Computed values

- bare Pt(111) surface relative to amorphous SiO2 with 4.1 OH nm⁻², initial uptake of MoCl5 after the inhibitor trimethoxy(propyl)silane (100 Pa; a layer with a one-molecule gap in each cell wherever it stays), precursor pressure of 10 Pa: transition-state theory on rev-vdW-DF2//r2SCAN+rVV10 (no better than guessing on published processes) (remark: this method missed its lab check on sticking probabilities; first steps on ideal surfaces, not a film's selectivity; one patch of a glass that a learned potential made; the slab has a lower form; this approach missed its lab check on selectivity; uptake on Pt(111) is rough; uptake on SiO2 may be too low) log10 of the uptake rate on Pt(111) over that on SiO2 (250 °C) 2.0, log10 of the uptake rate on Pt(111) over that on SiO2 (400 °C) 2.5